| compound | case | method | remark | result |
|---|---|---|---|---|
| clean Si(001)-(2×1) with rebonded SB steps | reaction Ge2H6(g) → Ge2H5* + H* (dissociative adsorption) at two neighbouring rebonded atoms at a step's foot (bare Si and bare Si), surface supercell of 4.73 nm² | rev-vdW-DF2//r2SCAN+rVV10 | not checked against measurements; other bonds change too; the steps were kept buckled, though a level form with spins is lower in some methods | adsorption energy before reaction (negative if bound) -0.76 eV |
| amorphous SiO2 with 4.1 OH per nm² | reaction O-SiMe(OMe)2* + H2O → O-SiMe(OH)(OMe)* + MeOH (co-reactant's ligand exchange; following O-H* + SiMe(OMe)3 → O-SiMe(OMe)2* + MeOH; the grafted Si is bonded to one O of the surface), 1.45 nm² cell | ωB97M-V//r2SCAN+rVV10 with a CCSD(T) cluster correction | not checked against measurements; one patch of a glass that a learned potential made | adsorption energy before reaction (negative if bound) -0.47 eV; reaction energy (from the separated reactants to the separated products) 0.24 eV; reaction energy (from the separated reactants to the adsorbed products, before desorption) -0.20 eV; desorption energy of the gaseous product 0.44 eV |